{"formula": "the reaction CH3OH* → CH2OH* + H* on Ru(10-15) precovered with 0.6 cymene per nm²", "case": "1.69 nm² cell, cymene: p-cymene", "xc": "harmonic transition-state theory on r²SCAN+rVV10//rev-vdW-DF2", "remark": "the same calculation in rev-vdW-DF2 missed its lab check on clean surfaces' barriers; the search may have missed a lower arrangement of the layer", "log₁₀ of the forward rate constant k_f (s⁻¹) at 200 °C": 10.2, "log₁₀ of the forward rate constant k_f (s⁻¹) at 300 °C": 10.5, "log₁₀ of the forward rate constant k_f (s⁻¹) at 400 °C": 10.7, "log10(k_rev/s⁻¹) at 300 °C, per site at unit coverages": 3.7}
{"formula": "reaction Ni(CH2CHCH2)(Cp)* → Ni(cyclo[CCHCHCHCH])(CH2CHCH2)* + H* on Ni/Si-terminated NiSi(010) (axes b < a < c)", "xc": "harmonic transition-state theory on r²SCAN+rVV10//rev-vdW-DF2", "remark": "the same calculation in rev-vdW-DF2 missed its lab check on barriers; the barrier may be far too high, as the path may not begin at the reactant's lowest pose", "log₁₀ of the forward rate constant k_f (s⁻¹) at 200 °C": 0.5, "log₁₀ of the forward rate constant k_f (s⁻¹) at 300 °C": 2.8, "log₁₀ of the forward rate constant k_f (s⁻¹) at 400 °C": 4.4, "log₁₀ of the surface reaction probability per collision from the gas phase at 300 °C": 0.0}